electron-induced cleavage of a free AlCl3(C2H4) molecule into neutral AlCl3, the C2H4⁺ fragment ion and 2 outgoing electrons / PBE0-D3(BJ)//ωB97X-D3(BJ) (remark: not checked against measurements) / thermochemical threshold energy at 0 K 10.82 eV
m-ZrO2(-111) hydroxylated with 4.5 bridging OH nm⁻², full inhibitor layer of butanal (bound by butanal + H* → C4H9O*), 1.33 nm² periodic slab, molecular surface concentration 3.0 nm⁻² / r²SCAN+rVV10 / diameter of the widest opening once the most weakly held molecule is removed 4.0 Å / fraction of the surface covered by the molecules' van der Waals spheres 0.84 / diameter of the widest opening 2.4 Å / mean height of the molecules' top atoms above the surface 4.2 Å
B4 ZnO, complex formed by N at the O position and an O vacancy defect, charge 0, spin 1/2, about Cs symmetry, nucleus: O with 4 Zn at 1.97 to 1.99 Å, 3.78 Å from the atom with the most spin / PBEsol on HSE06 geometries (remark: this charge is never the stable one) / isotropic ¹⁷O hyperfine coupling a -17.1 MHz / axial ¹⁷O hyperfine coupling b (A∥ = a + 2b) -3.82 MHz / quadrupole coupling eQVzz/h of ¹⁷O -0.65 MHz / net spin on the atom (in its Voronoi cell) 0.027 electrons
ZrO2:Mg (3.12 cat%) in the monoclinic P21/c phase with compensating V_O on 1.56% of sites, in-plane lattice fixed to the polar phase's (001) plane at -2% biaxial strain, most stable orientation of this phase, one Zr31MgO63 special quasirandom structure / r²SCAN+rVV10 / monoclinic angle 97.9 degrees / volume per cation site 34.03 Å³ / mean in-plane stress (positive if tensile) -9.4 GPa